RPBE//rev-vdW-DF2 gives the reaction Ru(C6H6)(chd)* → Ru(cyclo[CCHCHCHCHCH])(chd)* + H* on Ru(10-15) (chd: 1,3-cyclohexadiene) (remark: an adsorbate's ring lies on the surface, and has nearly left its metal) a transition-state energy relative to the adsorbed reactant of 0.28 eV.
RPBE//rev-vdW-DF2 gives the reaction Ir(hfac)(CO)2* → Ir(CF3C(O)CC(CF3)O)(CO)2* + H* on Ir(211) precovered with 5.5 H per nm² (1.82 nm² cell, hfac: hexafluoroacetylacetonate) a transition-state energy relative to the adsorbed reactant of 1.49 eV, an apparent activation energy relative to the gas-phase reactant of 1.29 eV and an ETS(covered) − ETS(clean), both relative to the gas phase of 1.24 eV.
r2SCAN+rVV10//rev-vdW-DF2 predicts that the reaction Rh(hfac)(CO)2* → Rh(CO)2* + hfac* on Rh(211) precovered with 11.2 B per nm² (1.78 nm² cell, hfac: hexafluoroacetylacetonate) (remark: the same calculation in rev-vdW-DF2 missed its lab check on clean surfaces' barriers; the surface itself rearranges; DFT didn't follow the whole path; the slab's lower magnetic state isn't used) has a transition-state energy relative to the adsorbed reactant of 0.85 eV and an apparent activation energy relative to the gas-phase reactant of -3.11 eV.
rev-vdW-DF2 predicts that (CH3)3CNH2* → (CH3)3CNH* + H* on Mo(110) precovered with 5.3 Br/nm² (1.12 nm² cell) (remark: this method missed its lab check on clean surfaces' barriers; the layer rearranges into a higher form than its reference, and a lower one may exist) has a transition-state energy relative to the adsorbed reactant of 1.06 eV and an ETS(covered) − ETS(clean), both relative to the gas phase of 0.77 eV.